Sc-substituted Pbca ZrO₂ (antipolar orthorhombic), Sc/(all cations) = 6.25%, compensating O vacancy site fraction = 1.56%, coherent with the (001) plane of the polar phase at +2% biaxial strain, in its own most stable orientation, one SQS supercell (Zr₃₀Sc₂O₆₃) | r2SCAN+rVV10 | mean Bader charge on Sc atoms: 2.12 e | mean Bader charge on Zr atoms: 2.69 e | mean Bader charge on O atoms: -1.35 e
tetragonal P42/nmc phase of ZrO₂ with Sc on 6.25% of the cation sublattice, 1.56% of O sites vacant for charge compensation and a further 3.12% vacant without compensation, fully relaxed Zr₃₀Sc₂O₆₁ supercell, one special quasi-random structure | r2SCAN+rVV10 | mean Bader charge on Sc atoms: 2.12 e | mean Bader charge on Zr atoms: 2.62 e | mean Bader charge on O atoms: -1.36 e
polar orthorhombic (Pca21) Hf₀.₅Zr₀.₅O₂ with Sc on 6.25% of the cation sites and compensating vacancies on 1.56% of the O sites, coherent with the (001) plane of the polar phase at +1% biaxial strain, in its own most stable orientation, one SQS supercell (Hf₁₅Zr₁₅Sc₂O₆₃) | r2SCAN+rVV10 | mean Bader charge on Sc atoms: 2.12 e | mean Bader charge on Hf atoms: 2.73 e | mean Bader charge on Zr atoms: 2.69 e | mean Bader charge on O atoms: -1.36 e
P21/c-phase ZrO₂ with 3.12% of the cation sites taken by Sc and 1.56% of the anion sites taken by Cl, fully relaxed Zr₃₁ScO₆₃Cl supercell, one special quasi-random structure | r2SCAN+rVV10 | mean Bader charge on Sc atoms: 2.08 e | mean Bader charge on Zr atoms: 2.68 e | mean Bader charge on O atoms: -1.34 e | mean Bader charge on Cl atoms: -0.70 e
ZrO₂ in the orthorhombic Pbcn structure with 12.5% Sc and 12.5% Nb substitution on the cation sublattice, fully relaxed Zr₂₄Sc₄Nb₄O₆₄ supercell, one special quasi-random structure | r2SCAN+rVV10 | mean Bader charge on Sc atoms: 2.14 e | mean Bader charge on Zr atoms: 2.70 e | mean Bader charge on Nb atoms: 2.90 e | mean Bader charge on O atoms: -1.33 e
non-polar orthorhombic (Pbcn) ZrO2 with Sc on 12.5% of the cation sites and Ta on 12.5% of the cation sites, stress-free, one quasi-random Zr24Sc4Ta4O64 cell | r2SCAN+rVV10 | mean Bader charge on Sc atoms: 2.14 e | mean Bader charge on Zr atoms: 2.70 e | mean Bader charge on Ta atoms: 3.04 e | mean Bader charge on O atoms: -1.34 e
P21/c monoclinic phase of HfO₂ with Sc dopants on 6.25% of cation sites and Nb co-dopants on 6.25%, fully relaxed Hf₂₈Sc₂Nb₂O₆₄ supercell, one special quasi-random structure | r2SCAN+rVV10 | mean Bader charge on Sc atoms: 2.12 e | mean Bader charge on Hf atoms: 2.72 e | mean Bader charge on Nb atoms: 2.88 e | mean Bader charge on O atoms: -1.35 e
scandium and niobium co-doped tetragonal-phase ZrO₂ (P42/nmc), at 6.25% and 6.25% of cation sites, respectively, fully relaxed Zr₂₈Sc₂Nb₂O₆₄ supercell, one special quasi-random structure | r2SCAN+rVV10 | mean Bader charge on Sc atoms: 2.14 e | mean Bader charge on Zr atoms: 2.70 e | mean Bader charge on Nb atoms: 2.85 e | mean Bader charge on O atoms: -1.34 e
monoclinic (P21/c) ZrO2 with Sc on 9.38% of the cation sites and V on 9.38% of the cation sites, stress-free, one quasi-random Zr26Sc3V3O64 cell | r2SCAN+rVV10 | mean Bader charge on Sc atoms: 2.12 e | mean Bader charge on Zr atoms: 2.68 e | mean Bader charge on V atoms: 2.36 e | mean Bader charge on O atoms: -1.30 e
non-polar orthorhombic (Pbcn) HfO2 with Sc on 6.25% of the cation sites, compensating vacancies on 1.56% of the O sites and uncompensated vacancies on 1.56% of the O sites, fully relaxed Hf₃₀Sc₂O₆₂ supercell, one special quasi-random structure | r2SCAN+rVV10 | mean Bader charge on Sc atoms: 2.12 e | mean Bader charge on Hf atoms: 2.69 e | mean Bader charge on O atoms: -1.37 e
polar o-ZrO₂ co-doped on the cation sublattice with Sc (3.12%) and Nb (3.12%), fully relaxed Zr₃₀ScNbO₆₄ supercell, one special quasi-random structure | r2SCAN+rVV10 | mean Bader charge on Sc atoms: 2.14 e | mean Bader charge on Zr atoms: 2.69 e | mean Bader charge on Nb atoms: 2.88 e | mean Bader charge on O atoms: -1.34 e
tetragonal (P42/nmc) HfO2 with Sc on 6.25% of the cation sites and compensating vacancies on 1.56% of the O sites, clamped to the polar phase's (001) plane at -2% biaxial strain, in its own lowest orientation, one quasi-random Hf30Sc2O63 cell | r2SCAN+rVV10 | mean Bader charge on Sc atoms: 2.12 e | mean Bader charge on Hf atoms: 2.74 e | mean Bader charge on O atoms: -1.37 e
NaCl-type Al₀.₇₅Sc₀.₂₅N with Zr on 18.8% of cation sites, compensated by 6.25% cation-site vacancies, fully relaxed Al₂₄Sc₁₂Zr₉N₄₈ supercell, one special quasi-random structure | r2SCAN+rVV10 | mean Bader charge on Sc atoms: 1.89 e | mean Bader charge on Al atoms: 2.52 e | mean Bader charge on Zr atoms: 2.33 e | mean Bader charge on N atoms: -2.17 e
layered hexagonal (held flat) AlN with Sc on 33.3% of the cation sites, with the dopants filling adjacent basal planes in turn, stress-free, Al32Sc16N48 cell | r2SCAN+rVV10 | mean Bader charge on Sc atoms: 1.87 e | mean Bader charge on Al atoms: 2.51 e | mean Bader charge on N atoms: -2.30 e
scandium-doped tetragonal Hf₀.₅Zr₀.₅O₂ (space group P42/nmc) with Sc on 12.5% of its cation sites and compensating vacancies on 3.12% of its O sites, coherent with the (001) plane of the polar phase at -2% biaxial strain, in its own most stable orientation, one SQS supercell (Hf₁₄Zr₁₄Sc₄O₆₂) | r2SCAN+rVV10 | mean Bader charge on Sc atoms: 2.12 e | mean Bader charge on Hf atoms: 2.73 e | mean Bader charge on Zr atoms: 2.69 e | mean Bader charge on O atoms: -1.36 e
layered hexagonal (held flat) GaN with Sc on 25% of the cation sites, with the dopants filling adjacent basal planes in turn, stress-free, Ga36Sc12N48 cell | r2SCAN+rVV10 | mean Bader charge on Sc atoms: 1.88 e | mean Bader charge on Ga atoms: 1.69 e | mean Bader charge on N atoms: -1.74 e
tetragonal (P42/nmc) ZrO2 with Sc on 3.12% of the cation sites and Ta on 3.12% of the cation sites, stress-free, one quasi-random Zr30ScTaO64 cell | r2SCAN+rVV10 | mean Bader charge on Sc atoms: 2.14 e | mean Bader charge on Zr atoms: 2.70 e | mean Bader charge on Ta atoms: 3.00 e | mean Bader charge on O atoms: -1.34 e
NaCl-type Al₀.₆₇Sc₀.₃₃N with Ti on 18.8% of cation sites, compensated by 6.25% cation-site vacancies, fully relaxed Al₂₀Sc₁₆Ti₉N₄₈ supercell, one special quasi-random structure | r2SCAN+rVV10 | mean Bader charge on Sc atoms: 1.89 e | mean Bader charge on Al atoms: 2.52 e | mean Bader charge on Ti atoms: 2.06 e | mean Bader charge on N atoms: -2.07 e
polar orthorhombic (Pca21) ZrO2 with Sc on 3.12% of the cation sites and V on 3.12% of the cation sites, stress-free, one quasi-random Zr30ScVO64 cell | r2SCAN+rVV10 | mean Bader charge on Sc atoms: 2.14 e | mean Bader charge on Zr atoms: 2.69 e | mean Bader charge on V atoms: 2.36 e | mean Bader charge on O atoms: -1.33 e
HfO₂ in the orthorhombic Pbcn structure with 12.5% Sc and 12.5% Nb substitution on the cation sublattice, fully relaxed Hf₂₄Sc₄Nb₄O₆₄ supercell, one special quasi-random structure | r2SCAN+rVV10 | mean Bader charge on Sc atoms: 2.14 e | mean Bader charge on Hf atoms: 2.74 e | mean Bader charge on Nb atoms: 2.90 e | mean Bader charge on O atoms: -1.34 e
polar orthorhombic (Pca21) ZrO2 with Sc on 3.12% of the cation sites and F on 1.56% of the anion sites, stress-free, one quasi-random Zr31ScO63F cell | r2SCAN+rVV10 | mean Bader charge on Sc atoms: 2.14 e | mean Bader charge on Zr atoms: 2.69 e | mean Bader charge on O atoms: -1.34 e | mean Bader charge on F atoms: -0.82 e
wurtzite GaN with Sc on 33.3% of the cation sites, with the dopants filling adjacent basal planes in turn, stress-free, Ga32Sc16N48 cell | r2SCAN+rVV10 | mean Bader charge on Sc atoms: 1.86 e | mean Bader charge on Ga atoms: 1.65 e | mean Bader charge on N atoms: -1.72 e
tetragonal (P42/nmc) HfO2 with Sc on 12.5% of the cation sites and F on 6.25% of the anion sites, stress-free, one quasi-random Hf28Sc4O60F4 cell | r2SCAN+rVV10 (remark: the tetragonal cell is distorted, and is tetragonal only on average) | mean Bader charge on Sc atoms: 2.13 e | mean Bader charge on Hf atoms: 2.74 e | mean Bader charge on O atoms: -1.37 e | mean Bader charge on F atoms: -0.81 e
wurtzite GaN with Sc on 41.7% of the cation sites, with the dopants confined to every second basal plane, stress-free, Ga28Sc20N48 cell | r2SCAN+rVV10 | mean Bader charge on Sc atoms: 1.88 e | mean Bader charge on Ga atoms: 1.63 e | mean Bader charge on N atoms: -1.73 e
scandium-doped tetragonal ZrO₂ (space group P42/nmc) with Sc on 12.5% of its cation sites and compensating vacancies on 3.12% of its O sites, fully relaxed Zr₂₈Sc₄O₆₂ supercell, one special quasi-random structure | r2SCAN+rVV10 | mean Bader charge on Sc atoms: 2.12 e | mean Bader charge on Zr atoms: 2.69 e | mean Bader charge on O atoms: -1.35 e
scandium-doped wurtzite GaN (58.3% of cation sites), fully relaxed Sc₂₈Ga₂₀N₄₈ supercell, one special quasi-random structure | r2SCAN+rVV10 | mean Bader charge on Sc atoms: 1.89 e | mean Bader charge on Ga atoms: 1.63 e | mean Bader charge on N atoms: -1.78 e
random wurtzite Al0.75Sc0.25N alloy | DFT-r2SCAN | mean Bader charge of Sc: 1.89 e | mean Bader charge of Al: 2.50 e | mean Bader charge of N: -2.34 e
polar o-HfO₂ co-doped on the cation sublattice with Sc (9.38%) and P (9.38%), fully relaxed Hf₂₆Sc₃P₃O₆₄ supercell, one special quasi-random structure | r2SCAN+rVV10 | mean Bader charge on Sc atoms: 2.13 e | mean Bader charge on Hf atoms: 2.72 e | mean Bader charge on P atoms: 3.85 e | mean Bader charge on O atoms: -1.39 e